r2SCAN meta-GGA predicts that MoMg4O3N2 (P6_3/mmc) has a theoretical density of 4.76 g/cm3, a signed distance to the hull of all other phases (positive above) of 4 meV/atom and a cohesive energy E_c of 5.26 eV/atom.

r2SCAN meta-GGA gives PaLaRa2O6 (R-3) a mean atomic volume of 18.5 Å^3/atom.

HSE06 hybrid DFT gives PdNa2H4 (P4/mmm) a theoretical minimum direct band gap of 1.90 eV, a theoretical density of 2.84 g/cm3 and a signed distance to the hull of all other phases (positive above) of -44 meV/atom.

DFT (PBEsol) gives HgTl2Br4 (Pbam) a Debye velocity v_D of 1.09 km s⁻¹, a maximum sound velocity over all directions of 2.23 km s⁻¹, a minimum sound velocity over all directions of 0.72 km s⁻¹, an acoustic impedance Z (polycrystal) of 13.8 MRayl and a κ_min (Cahill, 300 K) of 0.22 W/(m K).

r2SCAN+U gives FeLaKO3Cl (P4/nmm) a theoretical density of 4.42 g/cm3 and a signed distance to the hull of all other phases (positive above) of 199 meV/atom.

r2SCAN meta-GGA predicts that KCH3 (P63mc) has a formation energy from the elements of -0.17 eV/atom.

r2SCAN meta-GGA gives Re2NaO6 (Fm-3m) a mean atomic volume of 12.1 Å^3/atom.

r2SCAN+U+rVV10 gives CrAlF6 (Fm-3m) a mean atomic volume of 12.6 Å^3/atom.

r2SCAN+rVV10 predicts that BiLuLa (I4/mmm) (remark: the magnetic order is undecided) has a largest local moment of 0.34 Bohr magnetons, a magnetic polarization J of 0.00 T, a magnitude of the spin polarisation P at the Fermi energy of 0.0 % and an energy advantage of parallel spin alignment over the best alternative arrangement of -3 meV per magnetic atom.

DFT (PBE) gives SnIrHf (P-62c) a formation energy from the elements of -0.69 eV/atom.

r2SCAN meta-GGA predicts that FeMnLu2O6 (P2_1/c) has a magnetization M of 0.00 Bohr magnetons per atom.

r2SCAN meta-GGA gives Hf2RhCu (Fm-3m) a magnetization M of 0.00 Bohr magnetons per atom.

DFT (PBE) predicts that YB6 (Pm-3m) has a magnetization M of 0.00 Bohr magnetons per atom.

r2SCAN meta-GGA predicts that IrNi3Cs4O8 (Amm2) (remark: the magnetic order is undecided) has a magnetization M of 0.06 Bohr magnetons per atom.

r2SCAN+U predicts that Cr4Mn3CeO12 (Im-3) has a mean atomic volume of 10.2 Å^3/atom.

r2SCAN meta-GGA gives Ni4Zr3Sb4 (I-42m) a magnetization M of 0.00 Bohr magnetons per atom.

r2SCAN+U predicts that Cr2VO7 (P-1) has a Li intercalation capacity of 98 mAh/g and an average voltage V_ave on Li uptake of 3.21 V.

r2SCAN meta-GGA gives Mg2Li6Na5 (P6/mmm) a formation energy from the elements of 0.05 eV/atom.

r2SCAN meta-GGA gives Na3CoO4 (P-1) a theoretical density of 3.68 g/cm3, a signed distance to the hull of all other phases (positive above) of 37 meV/atom and a cohesive energy E_c of 3.79 eV/atom.

r2SCAN+rVV10 predicts that PbTlBr3 (Cmcm) has a magnetization M of 0.00 Bohr magnetons per atom.

PBEsol, Reuss's bound at 300 K gives Ru4MgRbSiAs3 (I4/mmm) a bulk modulus in the Reuss approximation at 300 K calculated with the PBEsol functional of 54 GPa.

r2SCAN+rVV10 predicts that ordered In0.5Al0.5Cl2 (Pnna) has a formation energy from the elements of -1.61 eV/atom.

r2SCAN meta-GGA gives double perovskite ReMgBa2O6 a formation energy from the elements of -2.72 eV/atom.

r2SCAN meta-GGA gives Al4Ga3YO12 (Pmmn) (spin polarisation off) a mean atomic volume of 9.2 Å^3/atom.

an optimally tuned hybrid (PBE-based) gives BaPo (F-43m) a tuned short-range Hartree–Fock exchange fraction of 42.4 % and a Wannier function spread (tuning orbital) of 3.60 Å².

r2SCAN meta-GGA gives AlRbO2 (Fd-3m) a theoretical density of 3.71 g/cm3 and a cohesive energy E_c of 5.27 eV/atom.

DFT (PBEsol) gives NaBaFe2O6 (P4/mmm) (compare: mixture) a V_0 (PBEsol) of 10.89 Å^3/atom, a PBEsol formation enthalpy ΔH_f at 0 K of -1.606 eV/atom and a PBEsol max. site moment of 2.40 Bohr magnetons.

In experiments on As2O3 (amorphous), the density is 3738 kg/m³ (298 K). r2SCAN+D4 predicts that As2O3 (P1) has a theoretical density of 3.94 g/cm3.

r2SCAN meta-GGA predicts that RuLiO2 (Fd-3m) (spin polarisation off) has a mean atomic volume of 9.0 Å^3/atom.

Experiment gives CrNdO3 (Pnma) a density of 7.088 g/cm³ (perovskite, from unit-cell volume). DFT (PBE) predicts that perovskite CrNdO3 has a theoretical density of 6.93 g/cm3 and a signed distance to the hull of all other phases (positive above) of -68 meV/atom.

Measurements on MnRh (tetragonal CuAu (L1_0) type, P4/mmm) find an ordered moment of 2.3 μB (for Mn, 77 K, neutron diffraction). r2SCAN meta-GGA gives MnRh (Pnma) a largest local moment of 3.77 Bohr magnetons, a magnetic polarization J of 0.00 T, a magnitude of the spin polarisation P at the Fermi energy of 0.0 % and an energy advantage of parallel spin alignment over the best alternative arrangement of -249 meV per magnetic atom.

r2SCAN meta-GGA predicts that SnGaMn6 (P-6m2) has a formation energy from the elements of -0.08 eV/atom.